Simulation summary

ferroelectric LiNbO3 (R3c), interstitial Fe by HSE06 (remark: this charge state isn't settled) -> nearest-neighbour Fe–O distance, charge state +6 1.82 angstrom, nearest-neighbour Fe–O distance, charge state +5 1.80 angstrom, nearest-neighbour Fe–O distance, charge state -2 2.05 angstrom
rhombohedral LaAlO3 (R-3c), interstitial Fe by DD-RSH-CAM -> nearest-neighbour Fe–O distance, charge state +3 1.78 angstrom, nearest-neighbour Fe–O distance, charge state +2 1.91 angstrom, nearest-neighbour Fe–O distance, charge state +1 1.97 angstrom, nearest-neighbour Fe–O distance, charge state 0 2.04 angstrom
rutile GeO2 (P42/mnm), iron at the germanium position (Fe_Ge) by r²SCAN -> nearest-neighbour Fe–O distance, charge state +1 1.84 angstrom, Fe displacement from the ideal lattice site, charge state +1 0.00 angstrom, nearest-neighbour Fe–O distance, charge state 0 1.87 angstrom, Fe displacement from the ideal lattice site, charge state 0 0.00 angstrom, nearest-neighbour Fe–O distance, charge state -1 1.96 angstrom, Fe displacement from the ideal lattice site, charge state -1 0.00 angstrom